DFT results

| formula | case | method | remark | result |
|---|---|---|---|---|
| diffusion of the Sc self-interstitial along the Σ5 (210)[001] symmetric tilt grain boundary in L12 Al3Sc | - | RPBE | not checked against measurements; the defect's lowest form includes an antisite, and might come apart; a path might leave an antisite behind; may depend on the cell's width | barrier height for diffusive migration along [1-20] 2.39 eV; migration barrier along the easiest direction, referenced to bulk 0.91 eV; migration barrier in the easiest direction minus the bulk's, plus the segregation energy -2.39 eV |
| SiO2/Si3N4 | O atom (bonded to 2 Si at 1.63 to 1.66 Å with an angle of 121°; 1.0 Å into the amorphous Si3N4 from the interface) in a stack | HSE06 ΔSCF | atoms' shifts narrowly missed their lab check; one small model of the interface; includes this model's interface dipole | O 1s BE shift (reference: mean peak position inside the amorphous SiO2 film) -0.60 eV |